Bi3In5 (I4/mcm); DFT (PBE) (remark: doubtful); lattice constant c 13.33 Å [experimental value: a = 8.544, c = 12.68 Å (tetragonal)]
ordered Sn0.2Si0.8C (R3m); GFN1-xTB (tight binding); mean electron mass 0.66 electron masses
SnCuO2 (P4mm); rVV10; mean Fermi velocity 3.730 10⁵ m/s
SnGeSi2O8 (P1); DFT (PBEsol); calculated smallest direct gap 3.517 eV